{"formula": "ScLuO3", "sg": "No. 160", "case": "on the lattice of InScO3", "xc": "DFT-PBEsol", "remark": "doubtful", "direction-averaged hole mass m_h (harmonic mean) [mₑ]": 0.856}